Relaxed structures from a DFT study of an As dangling bond (backed by three Ga) near the interface of HfO2 on GaAs(110)

They can include metastable forms and reference structures, such as a clean host or a free molecule. Learned potentials proposed many of the starting structures, and made any amorphous part.

A reaction's end (As48Ga48H4Hf39O78, charge +1, net moment 1 μB), relaxed in r2SCAN:
217
Lattice="11.3358 0 0 0 12.0234 0 -0.0142 0.5917 27.5038" pbc="T T T"
Ga 8.251 2.427 0.129
As 7.118 8.325 0.175
As 1.251 0.109 0.294
As 6.89 4.448 0.293
As 7.304 0.163 0.385
Ga 2.82 2.046 0.433
As 1.32 4.034 0.439
Ga 8.714 10.071 0.529
Ga 8.443 6.33 0.588
Ga 2.659 10.156 0.567
As 1.305 8.077 0.726
Ga 2.632 6.014 0.811
As 9.816 2.196 2.207
Ga 5.84 8.253 2.282
Ga 0.022 0.234 2.384
Ga 5.726 0.197 2.364
As 4.267 2.169 2.431
Ga 11.293 4.125 2.441
Ga 5.656 4.209 2.41
As 4.317 10.201 2.361
As 9.924 6.17 2.519
As 4.35 6.261 2.482
As 9.982 10.252 2.577
Ga 11.269 8.192 2.703
Ga 8.512 2.181 4.311
As 1.434 0.224 4.416
As 7.095 0.182 4.396
As 1.455 4.194 4.395
As 7.08 4.176 4.417
As 7.094 8.208 4.415
Ga 2.879 10.239 4.39
Ga 2.893 2.19 4.451
Ga 2.887 6.21 4.462
Ga 8.482 6.181 4.478
Ga 8.503 10.204 4.506
As 1.477 8.219 4.562
As 9.938 2.203 6.334
Ga 0.03 0.196 6.443
Ga 5.687 0.187 6.396
Ga 0.034 4.2 6.386
Ga 5.692 4.182 6.441
Ga 5.688 8.217 6.42
As 4.257 10.224 6.422
As 4.269 2.191 6.47
As 4.285 6.204 6.476
As 9.934 6.202 6.453
Ga 0.024 8.201 6.53
As 9.949 10.216 6.489
As 7.121 0.181 8.374
Ga 8.529 2.192 8.352
As 1.46 4.21 8.375
As 7.097 4.198 8.445
As 7.097 8.222 8.438
Ga 2.847 10.219 8.443
As 1.414 0.198 8.485
Ga 2.852 2.179 8.471
Ga 2.88 6.202 8.491
Ga 8.517 6.202 8.45
As 1.447 8.203 8.517
Ga 8.552 10.197 8.502
As 9.985 2.219 10.33
Ga 0.074 4.211 10.365
Ga 5.642 4.182 10.44
As 9.932 6.189 10.446
Ga 5.665 8.242 10.434
Ga 5.685 12.198 10.353
As 4.245 2.17 10.479
As 4.271 6.225 10.514
Ga 0.06 8.149 10.542
As 4.208 10.231 10.465
As 9.997 10.18 10.511
Ga 0.038 12.215 10.548
As 7.286 12.199 12.21
Ga 8.512 2.284 12.257
As 1.531 4.185 12.325
As 7.038 4.204 12.432
Ga 8.396 6.22 12.361
As 7.034 8.243 12.44
Ga 8.581 10.128 12.513
Ga 2.75 10.21 12.497
Ga 2.918 2.138 12.587
As 1.459 8.124 12.573
As 1.374 12.24 12.645
Ga 2.987 6.148 12.65
Ga 5.682 12.092 13.942
As 10.029 2.351 14.2
Ga 0.001 4.51 14.151
As 9.673 6.246 14.409
Ga 11.182 8.194 14.428
As 4.169 10.227 14.408
Ga 5.706 4.162 14.529
Ga 5.664 8.243 14.502
As 4.359 2.071 14.555
Ga 11.123 12.236 14.638
As 4.315 6.188 14.736
As 9.8 10.198 14.677
H 8.979 2.412 15.288
O 1.182 5.092 15.408
O 6.495 11.689 15.596
H 6.623 8.473 15.709
O 7.024 4.134 15.952
O 0.402 8.03 16.317
O 0.075 0.727 16.512
Hf 4.372 11.936 16.63
Hf 8.328 5.631 16.743
Hf 1.557 6.264 16.843
O 8.661 7.897 17.213
O 9.062 3.833 17.309
Hf 10.241 9.071 17.344
O 6.525 6.31 17.43
Hf 7.243 11.63 17.388
O 3.076 1.203 17.458
O 5.849 1.206 17.469
O 2.735 10.761 17.481
Hf 6.923 2.878 17.622
O 3.237 7.493 17.627
O 8.521 1.328 17.676
Hf 10.384 2.345 17.66
O 2.884 4.926 17.712
O 5.376 10.521 17.775
O 8.986 10.671 17.812
O 5.089 3.795 17.851
O 0.21 5.528 18.034
Hf 4.638 5.947 18.024
Hf 1.291 12.197 18.06
O 1.075 2.47 18.205
Hf 3.204 3.028 18.385
Hf 3.704 9.3 18.48
O 0.07 10.423 18.68
O 8.709 5.96 18.751
Hf 7.42 7.582 18.936
O 10.801 0.936 19.136
O 10.632 7.939 19.054
O 5.28 7.774 19.239
O 7.253 11.8 19.49
Hf 10.543 5.93 19.647
Hf 9.325 11.691 19.621
O 7.159 3.227 19.659
O 10.413 3.463 19.678
O 2.155 9.068 19.86
O 7.709 9.29 19.88
O 1.928 0.68 19.983
O 4.341 2.152 20.035
O 4.92 5.241 19.988
O 2.246 3.751 20.053
O 4.209 10.36 20.218
Hf 0.716 2.41 20.447
Hf 0.167 9.152 20.377
Hf 6.28 10.479 20.645
O 7.255 6.835 20.833
Hf 8.774 3.389 20.942
O 8.928 1.248 20.99
Hf 5.528 3.459 20.967
O 0.674 6.388 21.035
O 10.137 10.598 21.098
Hf 3.49 0.594 21.236
O 9.408 5.28 21.234
Hf 5.264 6.807 21.276
O 3.292 7.069 21.463
Hf 2.267 5.163 21.56
O 5.426 12.112 21.594
O 10.042 8.033 21.687
Hf 3.127 9.168 21.744
O 5.298 8.833 21.902
O 0.154 1.277 22.096
O 0.888 3.692 22.119
O 7.216 4.333 22.121
O 4.105 4.274 22.243
O 1.142 8.918 22.232
O 7.536 10.854 22.338
O 2.894 1.867 22.585
Hf 8.18 6.262 22.586
O 3.05 11.069 22.555
O 5.933 2.314 22.711
Hf 9.197 9.568 22.751
Hf 9.66 0.89 22.886
O 9.314 2.984 22.873
Hf 0.208 7.247 23.063
O 5.894 6.496 23.182
O 1.775 5.879 23.38
O 7.747 8.262 23.368
Hf 6.256 12.27 23.387
O 9.995 6.055 23.62
Hf 0.937 2.412 23.758
O 10.026 11.135 23.815
Hf 5.81 8.658 23.945
O 3.522 8.862 23.937
Hf 4.214 3.03 23.962
Hf 7.582 3.181 24.01
O 7.894 1.131 24.082
O 10.275 8.599 24.181
O 5.539 10.614 24.307
O 4.593 0.946 24.5
O 7.811 5.312 24.488
O 10.71 1.439 24.63
Hf 3.406 11.367 24.551
O 1.72 12.441 24.666
O 3.996 5.029 24.774
O 2.421 3.199 24.852
O 0.176 4.217 24.902
O 5.91 3.513 25.033
Hf 5.8 5.678 25.188
O 0.908 7.277 25.163
Hf 2.027 5.245 25.289
O 0.995 9.868 25.331
Hf 9.812 5.094 25.378
Hf 11.313 11.652 25.401
O 5.526 7.591 25.542
Hf 2.593 8.527 25.678
O 8.812 3.369 25.81
Hf 10.761 8.551 26.082
O 3.431 10.321 26.322
O 3.089 6.736 26.439
O 9.765 6.776 26.563
O 10.053 10.408 26.621
H 6.329 12.565 26.741
H 3.892 2.612 26.814

A reaction's end (As48Ga48H4Hf39O78, charge +1, net moment 1 μB), relaxed in r2SCAN:
217
Lattice="11.3358 0 0 0 12.0234 0 -0.0142 0.5917 27.5038" pbc="T T T"
Ga 8.331 2.106 0.083
As 1.253 0.095 0.303
Ga 2.832 2.039 0.435
As 1.331 4.027 0.421
Ga 8.651 10.28 0.439
As 7.232 8.263 0.453
Ga 8.554 6.272 0.63
Ga 2.663 10.143 0.578
As 7.152 4.234 0.678
As 1.298 8.066 0.716
Ga 2.633 6.013 0.786
Ga 5.855 0.146 2.204
As 9.835 2.141 2.213
Ga 0.016 0.175 2.395
As 4.28 2.063 2.436
Ga 11.328 4.058 2.444
Ga 5.736 8.203 2.41
As 4.322 10.202 2.366
As 4.327 6.184 2.495
As 9.934 10.194 2.536
Ga 5.596 4.117 2.615
As 9.968 6.115 2.583
Ga 11.27 8.175 2.701
Ga 8.52 2.117 4.329
As 7.081 0.139 4.354
As 1.419 0.161 4.431
As 1.463 4.13 4.41
Ga 2.885 10.208 4.404
Ga 2.895 2.116 4.458
As 7.098 4.116 4.517
Ga 8.474 6.14 4.518
Ga 2.859 6.162 4.486
As 7.105 8.171 4.462
Ga 8.499 10.188 4.503
As 1.475 8.186 4.56
Ga 5.689 0.152 6.38
As 9.937 2.158 6.35
Ga 0.03 4.155 6.402
As 4.256 10.188 6.434
Ga 0.02 0.159 6.464
As 4.263 2.142 6.482
Ga 5.671 4.144 6.509
As 4.276 6.163 6.489
As 9.941 6.162 6.474
Ga 0.02 8.172 6.536
Ga 5.67 8.183 6.457
As 9.944 10.175 6.49
Ga 8.516 2.166 8.367
As 1.458 4.175 8.386
As 7.114 12.172 8.37
Ga 2.84 2.148 8.483
As 7.093 4.163 8.486
Ga 2.864 6.178 8.505
Ga 8.506 6.175 8.469
As 1.447 8.172 8.518
As 7.092 8.188 8.459
Ga 2.836 10.197 8.453
Ga 8.539 10.172 8.503
As 1.409 12.186 8.497
As 9.976 2.195 10.341
Ga 5.674 12.184 10.348
Ga 0.062 4.192 10.372
As 4.237 2.146 10.491
Ga 5.625 4.168 10.466
As 4.26 6.201 10.529
As 9.93 6.167 10.456
Ga 0.05 8.137 10.536
Ga 5.644 8.227 10.451
As 4.202 10.211 10.473
As 9.991 10.153 10.51
Ga 0.019 12.198 10.55
As 7.274 12.185 12.212
Ga 8.495 2.275 12.259
As 1.52 4.169 12.334
Ga 8.382 6.213 12.362
As 7.031 4.191 12.451
As 7.023 8.229 12.451
Ga 8.564 10.123 12.499
Ga 2.74 10.208 12.501
Ga 2.903 2.129 12.589
As 1.455 8.117 12.57
As 1.365 12.228 12.642
Ga 2.965 6.144 12.66
Ga 5.667 12.109 13.935
Ga 11.32 4.501 14.149
As 10.016 2.34 14.209
As 9.67 6.248 14.408
Ga 11.175 8.204 14.413
As 4.155 10.233 14.418
Ga 5.69 4.166 14.529
Ga 5.652 8.256 14.51
As 4.336 2.071 14.572
Ga 11.124 12.23 14.627
As 9.787 10.199 14.678
As 4.303 6.193 14.757
H 8.961 2.395 15.294
O 1.167 5.077 15.41
O 6.487 11.696 15.596
H 6.609 8.487 15.721
O 7.021 4.146 15.959
O 0.412 8.036 16.308
O 0.084 0.731 16.513
Hf 4.375 11.953 16.617
Hf 8.331 5.631 16.726
Hf 1.57 6.275 16.811
O 8.671 7.928 17.202
O 9.071 3.842 17.305
Hf 10.255 9.095 17.319
O 6.537 6.333 17.433
Hf 7.242 11.639 17.379
O 3.09 1.21 17.48
O 5.861 1.221 17.466
O 2.735 10.774 17.474
Hf 10.393 2.349 17.637
Hf 6.932 2.89 17.621
O 3.244 7.514 17.633
O 8.534 1.336 17.683
O 2.894 4.936 17.693
O 5.381 10.539 17.786
O 8.988 10.684 17.817
O 5.099 3.809 17.859
O 0.24 5.545 18.03
Hf 4.639 5.963 17.989
Hf 1.3 12.213 18.058
O 1.084 2.484 18.201
Hf 3.212 3.046 18.379
Hf 3.705 9.328 18.473
O 8.728 5.982 18.732
O 0.081 10.438 18.672
Hf 7.449 7.612 18.906
O 10.635 7.958 19.043
O 10.811 0.956 19.132
O 5.291 7.808 19.228
O 7.258 11.832 19.489
Hf 10.559 5.948 19.624
Hf 9.328 11.716 19.604
O 7.163 3.251 19.661
O 10.42 3.481 19.673
O 2.162 9.09 19.867
O 7.697 9.312 19.889
O 1.93 0.694 19.992
O 4.345 2.168 20.05
O 2.251 3.775 20.043
O 4.901 5.266 19.98
O 4.194 10.414 20.221
Hf 0.722 2.43 20.434
Hf 0.17 9.169 20.362
Hf 6.276 10.52 20.637
O 7.267 6.846 20.808
Hf 8.782 3.409 20.929
O 8.934 1.275 20.986
Hf 5.528 3.489 20.963
O 0.68 6.415 21.026
O 10.136 10.612 21.082
Hf 3.496 0.603 21.238
O 9.424 5.299 21.219
Hf 5.267 6.875 21.192
Hf 2.277 5.186 21.547
O 3.3 7.096 21.462
O 5.434 12.142 21.618
O 10.037 8.043 21.68
Hf 3.123 9.194 21.749
O 5.299 8.882 21.883
O 0.159 1.302 22.092
O 0.905 3.711 22.113
O 7.221 4.369 22.119
O 4.095 4.269 22.239
O 1.139 8.945 22.236
O 7.534 10.878 22.348
Hf 8.207 6.285 22.549
O 2.896 1.87 22.599
O 3.071 11.079 22.59
O 5.947 2.346 22.725
Hf 9.197 9.594 22.73
Hf 9.665 0.918 22.877
O 9.316 3.019 22.87
Hf 0.205 7.264 23.048
O 5.849 6.543 23.138
O 7.741 8.281 23.32
O 1.765 5.901 23.366
Hf 6.267 12.298 23.41
O 10.004 6.063 23.611
Hf 0.949 2.429 23.747
O 10.033 11.158 23.799
Hf 5.821 8.711 23.921
O 3.559 8.822 23.948
Hf 4.213 3.051 23.961
Hf 7.581 3.204 24.002
O 7.912 1.164 24.07
O 10.252 8.61 24.176
O 5.542 10.642 24.328
O 4.602 0.988 24.508
O 7.816 5.351 24.475
O 10.713 1.465 24.627
Hf 3.42 11.419 24.574
O 3.976 5.081 24.72
O 1.718 12.46 24.676
O 2.425 3.227 24.852
O 0.179 4.23 24.891
O 5.91 3.604 25.024
Hf 5.787 5.753 25.009
O 0.89 7.285 25.162
Hf 2.022 5.271 25.274
O 0.964 9.881 25.328
Hf 9.817 5.098 25.365
Hf 11.303 11.681 25.396
O 5.753 7.638 25.564
Hf 2.562 8.55 25.663
O 8.795 3.396 25.814
Hf 10.743 8.582 26.071
O 3.419 10.325 26.314
O 3.125 6.775 26.413
O 9.754 6.776 26.57
O 10.017 10.43 26.594
H 3.892 2.618 26.802
H 6.03 5.079 27.144
As 7.024 0.648 27.482

A reaction's end (As48Ga48H4Hf39O78, charge +1, net moment 1 μB), relaxed in r2SCAN:
217
Lattice="11.3358 0 0 0 12.0234 0 -0.0142 0.5917 27.5038" pbc="T T T"
As 7.091 0.08 -0.001
Ga 8.195 2.262 0.091
As 7.188 8.297 0.188
As 1.196 0.171 0.276
As 6.928 4.383 0.281
Ga 2.843 2.053 0.428
As 1.355 4.044 0.456
Ga 2.549 10.195 0.507
Ga 8.652 10.225 0.503
Ga 8.487 6.26 0.584
As 1.304 8.076 0.732
Ga 2.66 6.03 0.799
Ga 5.939 0.231 2.178
As 9.811 2.192 2.197
Ga 6.173 7.877 2.307
Ga 11.332 0.245 2.392
As 4.313 2.105 2.417
Ga 5.69 4.145 2.389
Ga 11.31 4.094 2.448
H 4.7 9.063 2.36
As 4.13 10.494 2.361
As 9.952 6.143 2.532
As 4.372 6.195 2.497
As 9.98 10.247 2.545
Ga 11.256 8.191 2.699
Ga 8.536 2.162 4.304
As 7.107 0.167 4.36
As 1.402 0.264 4.437
Ga 2.931 2.181 4.441
As 1.486 4.183 4.393
As 7.095 4.153 4.419
Ga 8.527 6.136 4.501
Ga 2.901 6.207 4.483
As 7.165 8.197 4.492
Ga 8.55 10.228 4.492
Ga 2.799 10.283 4.46
As 1.478 8.213 4.554
As 9.937 2.208 6.347
Ga 5.706 0.182 6.37
Ga 0.065 4.183 6.39
Ga 5.709 4.168 6.441
Ga 5.675 8.204 6.444
As 4.264 10.224 6.425
Ga 0.022 0.211 6.47
As 4.287 2.18 6.471
As 4.295 6.189 6.491
As 9.966 6.184 6.472
Ga 0.039 8.197 6.533
As 9.966 10.214 6.496
Ga 8.533 2.193 8.361
As 1.477 4.199 8.384
As 7.107 8.221 8.444
As 7.13 12.201 8.361
As 1.425 0.196 8.496
Ga 2.869 2.171 8.474
As 7.103 4.197 8.453
Ga 2.887 6.195 8.504
Ga 8.527 6.197 8.455
As 1.458 8.199 8.522
Ga 2.857 10.216 8.451
Ga 8.562 10.197 8.501
As 9.99 2.216 10.338
Ga 5.697 12.194 10.346
Ga 0.082 4.205 10.368
Ga 5.649 4.18 10.446
Ga 5.673 8.239 10.44
As 4.257 2.165 10.482
As 4.279 6.223 10.523
As 9.941 6.186 10.451
Ga 0.067 8.146 10.545
As 4.219 10.229 10.469
As 10.004 10.179 10.512
Ga 0.046 12.212 10.555
As 7.293 12.197 12.206
Ga 8.519 2.282 12.264
As 1.538 4.182 12.327
As 7.045 4.202 12.435
Ga 8.404 6.216 12.366
As 7.042 8.242 12.443
Ga 8.588 10.127 12.515
Ga 2.755 10.207 12.499
Ga 2.924 2.135 12.586
As 1.463 8.123 12.577
Ga 2.992 6.146 12.658
As 1.38 12.238 12.65
Ga 5.689 12.087 13.94
As 10.037 2.353 14.204
Ga 0.009 4.513 14.153
As 9.677 6.244 14.413
Ga 11.183 8.193 14.431
As 4.175 10.223 14.407
Ga 5.711 4.159 14.53
Ga 5.67 8.241 14.504
As 4.366 2.068 14.551
Ga 11.125 12.235 14.643
As 4.324 6.186 14.737
As 9.802 10.198 14.676
H 8.991 2.415 15.298
O 1.197 5.109 15.397
O 6.499 11.689 15.593
H 6.629 8.474 15.71
O 7.024 4.131 15.95
O 0.398 8.034 16.318
O 0.071 0.725 16.513
Hf 4.365 11.936 16.629
Hf 8.324 5.632 16.749
Hf 1.549 6.268 16.849
O 8.656 7.892 17.213
O 9.051 3.831 17.315
Hf 10.233 9.068 17.348
O 6.519 6.307 17.428
Hf 7.233 11.626 17.39
O 3.068 1.205 17.452
O 5.841 1.203 17.467
O 2.728 10.762 17.479
Hf 6.915 2.877 17.621
O 3.227 7.494 17.622
O 8.516 1.324 17.68
Hf 10.378 2.346 17.664
O 2.874 4.929 17.717
O 5.079 3.793 17.839
O 5.367 10.518 17.767
O 8.976 10.666 17.807
O 0.19 5.524 18.021
Hf 4.63 5.946 18.022
Hf 1.286 12.197 18.06
O 1.07 2.472 18.202
Hf 3.197 3.028 18.387
Hf 3.698 9.3 18.48
O 0.057 10.425 18.683
O 8.7 5.96 18.755
Hf 7.407 7.58 18.94
O 10.799 0.937 19.135
O 10.627 7.936 19.055
O 5.269 7.77 19.233
O 7.244 11.795 19.491
Hf 10.536 5.926 19.646
Hf 9.32 11.691 19.614
O 7.148 3.227 19.655
O 10.41 3.465 19.676
O 2.145 9.071 19.859
O 7.7 9.287 19.883
O 1.927 0.681 19.979
O 4.335 2.149 20.032
O 4.916 5.237 19.98
O 2.24 3.752 20.055
O 4.203 10.362 20.217
Hf 0.711 2.409 20.448
Hf 0.156 9.152 20.382
Hf 6.274 10.478 20.657
O 7.241 6.833 20.834
Hf 8.766 3.393 20.936
O 8.922 1.25 20.974
Hf 5.521 3.455 20.969
O 0.662 6.388 21.033
O 10.124 10.6 21.096
Hf 3.484 0.594 21.239
O 9.399 5.283 21.231
Hf 5.25 6.795 21.279
O 3.278 7.066 21.454
Hf 2.252 5.163 21.561
O 5.417 12.105 21.611
O 10.033 8.034 21.689
Hf 3.118 9.166 21.742
O 5.285 8.825 21.895
O 0.15 1.274 22.09
O 0.874 3.694 22.119
O 7.208 4.334 22.117
O 4.098 4.284 22.239
O 1.131 8.915 22.234
O 7.523 10.848 22.347
O 2.877 1.873 22.575
Hf 8.169 6.26 22.587
O 3.033 11.067 22.555
O 5.916 2.313 22.706
Hf 9.183 9.567 22.751
Hf 9.65 0.888 22.869
O 9.308 2.985 22.858
Hf 0.193 7.246 23.07
O 5.877 6.493 23.184
O 1.762 5.88 23.382
O 7.735 8.258 23.364
Hf 6.241 12.269 23.41
O 9.986 6.045 23.62
Hf 0.928 2.409 23.754
O 10.018 11.134 23.806
Hf 5.796 8.651 23.938
O 3.509 8.845 23.931
Hf 4.207 3.037 23.957
Hf 7.58 3.177 24.011
O 7.895 1.131 24.054
O 10.252 8.594 24.189
O 5.512 10.605 24.303
O 4.567 0.954 24.484
O 7.801 5.317 24.487
Hf 3.391 11.378 24.548
O 10.692 1.443 24.616
O 1.701 12.444 24.666
O 2.411 3.203 24.846
O 3.987 5.033 24.78
O 0.169 4.217 24.916
O 5.901 3.52 25.018
Hf 5.796 5.677 25.196
O 0.896 7.283 25.164
Hf 2.017 5.244 25.29
O 0.967 9.87 25.337
Hf 9.796 5.08 25.379
Hf 11.282 11.661 25.396
O 5.545 7.596 25.546
Hf 2.569 8.529 25.663
O 8.799 3.355 25.784
Hf 10.74 8.57 26.09
O 3.394 10.328 26.319
O 3.091 6.749 26.432
O 9.777 6.761 26.568
O 10.035 10.424 26.615
H 3.897 2.607 26.795

A reaction's end (As48Ga48H4Hf39O78, charge +1, net moment 1 μB), relaxed in r2SCAN:
217
Lattice="11.3358 0 0 0 12.0234 0 -0.0142 0.5917 27.5038" pbc="T T T"
Ga 8.2 2.27 0.098
As 1.246 0.11 0.303
As 6.893 4.373 0.286
Ga 2.828 2.048 0.433
As 1.323 4.04 0.435
Ga 8.687 10.374 0.476
Ga 8.497 6.163 0.625
As 7.332 8.319 0.647
Ga 2.651 10.152 0.571
As 1.287 8.081 0.721
Ga 2.622 6.03 0.797
Ga 5.843 0.187 2.191
As 9.811 2.18 2.192
Ga 0.016 0.231 2.399
As 4.296 2.123 2.414
Ga 5.658 4.175 2.407
As 4.307 10.245 2.368
Ga 11.306 4.087 2.452
As 4.318 6.212 2.499
Ga 5.699 8.242 2.496
As 9.948 6.143 2.559
As 9.957 10.256 2.552
Ga 11.251 8.202 2.693
As 7.078 0.176 4.345
Ga 8.517 2.158 4.297
As 1.431 0.219 4.425
Ga 2.919 2.164 4.438
As 1.463 4.16 4.405
As 7.078 4.156 4.419
Ga 2.87 10.241 4.396
Ga 2.859 6.189 4.479
Ga 8.475 6.158 4.499
As 7.103 8.203 4.493
Ga 8.499 10.223 4.5
As 1.466 8.215 4.553
As 9.929 2.192 6.335
Ga 0.026 0.191 6.45
Ga 5.694 0.175 6.367
Ga 0.033 4.179 6.391
Ga 5.689 4.17 6.442
As 4.254 10.217 6.426
As 4.274 2.176 6.469
As 4.279 6.193 6.483
As 9.938 6.188 6.463
Ga 0.022 8.195 6.528
Ga 5.678 8.208 6.473
As 9.947 10.21 6.485
Ga 8.525 2.182 8.353
As 1.46 4.198 8.38
As 7.095 4.189 8.448
Ga 2.845 10.213 8.446
As 7.119 12.194 8.359
As 1.412 0.191 8.489
Ga 2.854 2.168 8.469
Ga 2.876 6.192 8.498
Ga 8.518 6.19 8.459
As 1.445 8.196 8.516
As 7.1 8.213 8.469
Ga 8.552 10.191 8.501
As 9.981 2.212 10.333
Ga 5.686 12.19 10.343
Ga 0.074 4.201 10.369
Ga 5.641 4.175 10.443
As 4.246 2.161 10.478
As 4.268 6.218 10.52
As 9.934 6.181 10.454
Ga 0.059 8.142 10.542
Ga 5.662 8.235 10.456
As 4.207 10.225 10.467
As 9.997 10.174 10.51
Ga 0.036 12.21 10.551
As 7.284 12.193 12.204
Ga 8.509 2.278 12.26
As 1.531 4.177 12.329
As 7.037 4.199 12.435
Ga 8.395 6.214 12.367
As 7.034 8.238 12.458
Ga 8.58 10.124 12.514
Ga 2.748 10.207 12.498
Ga 2.92 2.132 12.585
As 1.459 8.12 12.573
As 1.374 12.236 12.646
Ga 2.984 6.142 12.655
Ga 5.683 12.088 13.939
As 10.026 2.347 14.203
Ga 0 4.505 14.153
As 9.674 6.242 14.412
Ga 11.181 8.192 14.427
As 4.166 10.226 14.409
Ga 5.706 4.158 14.531
Ga 5.659 8.242 14.515
As 4.36 2.066 14.554
Ga 11.126 12.235 14.64
As 4.313 6.184 14.742
As 9.801 10.198 14.677
H 8.979 2.405 15.296
O 1.179 5.083 15.413
O 6.497 11.686 15.593
H 6.609 8.474 15.729
O 7.025 4.133 15.951
O 0.401 8.03 16.316
O 0.078 0.731 16.513
Hf 4.37 11.938 16.628
Hf 8.328 5.632 16.745
Hf 1.557 6.265 16.84
O 8.66 7.899 17.213
O 9.059 3.833 17.313
Hf 10.239 9.072 17.343
O 6.525 6.309 17.43
Hf 7.239 11.628 17.387
O 3.078 1.206 17.46
O 5.851 1.207 17.464
O 2.734 10.764 17.48
Hf 6.922 2.88 17.621
O 3.232 7.499 17.624
O 8.526 1.326 17.684
Hf 10.386 2.349 17.658
O 2.882 4.929 17.714
O 5.087 3.794 17.845
O 5.374 10.522 17.774
O 8.982 10.67 17.811
O 0.211 5.534 18.034
Hf 4.635 5.951 18.019
Hf 1.293 12.201 18.062
O 1.078 2.477 18.204
Hf 3.206 3.031 18.387
Hf 3.703 9.304 18.48
O 0.068 10.429 18.679
O 8.709 5.965 18.752
Hf 7.414 7.585 18.936
O 10.807 0.944 19.135
O 10.633 7.945 19.054
O 5.274 7.772 19.232
O 7.249 11.805 19.49
Hf 10.543 5.937 19.646
Hf 9.324 11.702 19.61
O 7.154 3.231 19.658
O 10.416 3.472 19.677
O 2.153 9.075 19.863
O 7.699 9.291 19.883
O 1.931 0.683 19.985
O 4.341 2.149 20.039
O 4.916 5.238 19.981
O 2.249 3.757 20.056
O 4.202 10.378 20.219
Hf 0.718 2.416 20.445
Hf 0.164 9.161 20.378
Hf 6.277 10.49 20.65
O 7.246 6.833 20.831
Hf 8.774 3.401 20.934
O 8.929 1.259 20.977
Hf 5.527 3.458 20.97
O 0.669 6.394 21.039
O 10.133 10.609 21.092
Hf 3.49 0.594 21.244
O 9.406 5.291 21.232
Hf 5.255 6.799 21.271
O 3.284 7.072 21.451
Hf 2.262 5.17 21.561
O 5.424 12.114 21.616
O 10.043 8.043 21.685
Hf 3.124 9.169 21.744
O 5.291 8.831 21.88
O 0.16 1.284 22.092
O 0.885 3.703 22.118
O 7.215 4.344 22.119
O 4.106 4.288 22.244
O 1.139 8.924 22.238
O 7.532 10.859 22.343
O 2.89 1.874 22.585
Hf 8.177 6.267 22.583
O 3.055 11.065 22.575
O 5.929 2.321 22.712
Hf 9.193 9.579 22.743
Hf 9.662 0.898 22.87
O 9.318 2.995 22.859
Hf 0.198 7.252 23.066
O 5.868 6.508 23.188
O 7.74 8.27 23.342
O 1.775 5.895 23.384
Hf 6.256 12.275 23.411
O 9.991 6.055 23.62
Hf 0.938 2.423 23.753
O 10.029 11.144 23.805
Hf 5.802 8.655 23.918
O 3.532 8.815 23.939
Hf 4.219 3.048 23.963
Hf 7.59 3.187 24.009
O 7.907 1.141 24.056
O 10.251 8.601 24.186
O 5.533 10.607 24.309
O 4.587 0.964 24.495
O 7.809 5.328 24.485
O 10.706 1.453 24.621
Hf 3.409 11.395 24.563
O 1.714 12.45 24.674
O 2.422 3.218 24.843
O 4.001 5.05 24.787
O 0.178 4.225 24.9
O 5.914 3.536 25.022
Hf 5.813 5.689 25.198
O 0.88 7.279 25.172
Hf 2.029 5.257 25.29
O 0.957 9.878 25.334
Hf 9.811 5.091 25.38
Hf 11.297 11.674 25.399
O 5.683 7.628 25.57
Hf 2.552 8.541 25.661
O 8.81 3.374 25.79
Hf 10.73 8.578 26.088
O 3.414 10.317 26.315
O 3.11 6.774 26.428
O 9.736 6.786 26.573
O 10.005 10.434 26.606
H 3.882 2.619 26.796
H 6.412 8.871 26.96
As 7.027 0.705 27.496
